Calculated properties

With HSE06, we obtain for a PdPtGe(10-10) slab (P63mc, no. 186) (thickness t = 14.2 Å) an E_vac − EF of 4.68 eV.

Calculations on an Ag6Al(11-20) slab (R-3, no. 148) (thickness t = 11.3 Å) with PBEsol yield an E_vac − EF of 4.31 eV.

With HSEsol, we obtain for the (100) surface of TaFe2Pt (I-4m2) (5.6 Å film) an E_vac − EF of 4.66 eV.

With r2SCAN+rVV10, we obtain for a BaScSn(100) slab (P4/nmm, no. 129) (thickness t = 12.4 Å) an E_vac − EF of 3.03 eV.